Simulation summary

Within DD-r2SCAN, an In vacancy neighboring a Ti-for-In substitution in bixbyite diindium trioxide (first In site 6-coordinate by O, mean 2.18 Å, second In site 6-coordinate by O, mean 2.19 Å, spin-only moments 2 μB (charge +2) and 1 μB (charge +1)) (remark: the same atoms are lower as another defect; such values missed their lab check) is found to have an energy released on relaxing charge state +2 from the equilibrium geometry of charge state +1 to its own of 1.04 eV, a Huang–Rhys factor in charge state +2, starting from the geometry of charge state +1 of 33, an effective phonon frequency ħΩ for charge state +2 in the +2/+1 configuration coordinate diagram of 28 meV, an energy released on relaxing charge state +1 from the equilibrium geometry of charge state +2 to its own of 1.17 eV, a Huang–Rhys factor in charge state +1, starting from the geometry of charge state +2 of 33 and an effective phonon frequency ħΩ for charge state +1 in the +2/+1 configuration coordinate diagram of 31 meV.
A La-for-Hf substitution in polar orthorhombic hafnium(IV) oxide [No. 29] (total spin moment of 2 μB in the +1 charge state and 1 μB in the 0 charge state, with a metastable structure in the 0 charge state) was studied in DD-r2SCAN (remark: the same atoms are lower as another defect; from an extrapolated curve; such values missed their lab check), where its energy released on relaxing charge state +1 from the equilibrium geometry of charge state 0 to its own equals 1.17 eV and its Huang–Rhys factor in charge state +1, starting from the geometry of charge state 0 equals 33.
A Cu-for-Mg substitution in B1 magnesium monoxide (total magnetic moment 2 μB for q = +1 and 1 μB for q = 0) was studied in DD-r2SCAN (remark: such values missed their lab check), where its energy released on relaxing charge state +1 from the equilibrium geometry of charge state 0 to its own equals 1.27 eV, its Huang–Rhys factor in charge state +1, starting from the geometry of charge state 0 equals 18, its effective phonon frequency ħΩ for charge state +1 in the +1/0 configuration coordinate diagram equals 65 meV, its energy released on relaxing charge state 0 from the equilibrium geometry of charge state +1 to its own equals 1.41 eV, its Huang–Rhys factor in charge state 0, starting from the geometry of charge state +1 equals 19 and its effective phonon frequency ħΩ for charge state 0 in the +1/0 configuration coordinate diagram equals 68 meV.
A F-for-O substitution in alpha-aluminum(III) oxide [No. 167] (total magnetic moment 0 μB for q = +1 and 1 μB for q = 0) was studied in DFT-HSE06 (remark: one charge is never the lowest (negative U); such values missed their lab check), where its energy released on relaxing charge state +1 from the equilibrium geometry of charge state 0 to its own equals 2.54 eV, its Huang–Rhys factor in charge state +1, starting from the geometry of charge state 0 equals 42, its effective phonon frequency ħΩ for charge state +1 in the +1/0 configuration coordinate diagram equals 56 meV, its effective phonon frequency ħΩ for charge state 0 in the +1/0 configuration coordinate diagram equals 47 meV and its emission bandwidth at 0 K for hole capture by a center of charge 0 equals 0.92 eV.
Within DD-RSH-CAM, a Re-for-Ga substitution in zinc-blende gallium(III) antimonide (remark: an unsure finite-size correction; unreliable, as a larger cell changes the relaxation energy greatly) is found to have a structural relaxation energy after a defect of charge -1 captures a hole of 0.22 eV and a mean phonon energy of the q → q + 1 hole-capture transition with q = -1 of 16 meV.
Within HISS, a Pb-for-Zn substitution in cubic zinc monoselenide (total magnetic moment 1 μB for q = +1 and 0 μB for q = 0) (remark: such values missed their lab check) is found to have an energy released on relaxing charge state +1 from the equilibrium geometry of charge state 0 to its own of 0.33 eV, a Huang–Rhys factor in charge state +1, starting from the geometry of charge state 0 of 15, an effective phonon frequency ħΩ for charge state +1 in the +1/0 configuration coordinate diagram of 20 meV, an energy released on relaxing charge state 0 from the equilibrium geometry of charge state +1 to its own of 0.37 eV, a Huang–Rhys factor in charge state 0, starting from the geometry of charge state +1 of 17 and an effective phonon frequency ħΩ for charge state 0 in the +1/0 configuration coordinate diagram of 21 meV.
Within DD-r2SCAN, C in an interstitial position neighboring a Pt substitutional in c-elemental silicon (total spin moment of 1 μB in the +1 charge state and 0 μB in the 0 charge state, with a metastable structure in the +1 charge state) (remark: the same atoms are lower as another defect; the spin is unsure; such values missed their lab check) is found to have an energy released on relaxing charge state +1 from the equilibrium geometry of charge state 0 to its own of 0.09 eV, a Huang–Rhys factor in charge state +1, starting from the geometry of charge state 0 of 4.6, an effective phonon frequency ħΩ for charge state +1 in the +1/0 configuration coordinate diagram of 20 meV, an energy released on relaxing charge state 0 from the equilibrium geometry of charge state +1 to its own of 0.09 eV, a Huang–Rhys factor in charge state 0, starting from the geometry of charge state +1 of 4.5 and an effective phonon frequency ħΩ for charge state 0 in the +1/0 configuration coordinate diagram of 21 meV.
Within DFT-r2SCAN, Si on As's site next to a vacancy of Ga in zinc-blende GaAs [F-43m] (net spin 1 μB at charge -1 and 0 μB at charge -2) (remark: one charge is never the lowest (negative U); depends on the cell's size; such values missed their lab check) is found to have an energy released on relaxing charge state -1 from the equilibrium geometry of charge state -2 to its own of 0.06 eV, a Huang–Rhys factor in charge state -1, starting from the geometry of charge state -2 of 4.2, an effective phonon frequency ħΩ for charge state -1 in the -1/-2 configuration coordinate diagram of 11 meV, an energy released on relaxing charge state -2 from the equilibrium geometry of charge state -1 to its own of 0.08 eV, a Huang–Rhys factor in charge state -2, starting from the geometry of charge state -1 of 5.0 and an effective phonon frequency ħΩ for charge state -2 in the -1/-2 configuration coordinate diagram of 13 meV.